Simulation summary

SiH3F on MnP-type RhSi(011), Si-terminated, in the b < a < c axis setting by rev-vdW-DF2 (remark: some starts fell apart, so it may be short-lived) -> nearest surface Rh distance from adsorbate Si 2.31 Å, shortest Si_ads–Si_surf distance 2.58 Å, nearest surface Si distance from adsorbate H 1.68 Å, nearest surface Rh distance from adsorbate H 1.71 Å, F–Si bond distance in the adsorbate 1.61 Å, maximum Si-H bond length within the adsorbate 1.74 Å
amorphous In-Ga-Zn oxide (In:Ga:Zn = 2:1:1), O atom (bonded to 1 In, 1 Ga and 2 Zn; 3.51 Å from the defect) at interstitial H (charge +1; as a hydroxyl; nearest metals Zn at 2.4 Å, In at 2.6 Å, Zn at 2.6 Å, Ga at 2.7 Å and In at 2.8 Å) by DFT (r2SCAN) (remark: not checked against measurements; a learned potential made the glass; includes a lasting rearrangement of the glass; without the cell's charged background, about 0.2 eV higher per unit of positive charge; with the core hole its sign may differ) -> initial-state contribution to the O 1s binding energy shift from the average over O atoms in the defect-free film -0.54 eV, initial-state O 1s core-level binding energy shift relative to the same atom in the defect-free structure -0.34 eV
isolated neutral Kr–Ir atom pair, lowest electronic state found, classical scattering by the repulsive part of the potential, Kr striking Ir at rest, by laboratory energy by scalar-relativistic r2SCAN (remark: not checked against measurements) -> cross-section for nuclear stopping at an energy of 144 eV 301 eV Å², cross-section for nuclear stopping at an energy of 431 eV 591 eV Å², cross-section for nuclear stopping at an energy of 1436 eV 1130 eV Å², cross-section for nuclear stopping at an energy of 4308 eV 1860 eV Å²
zinc-blende GaAs (F-43m), S on As's site by hybrid DFT (HSE06) (remark: this method missed its lab check) -> highest stable charge q 1 e, lowest stable charge state q 0.00 e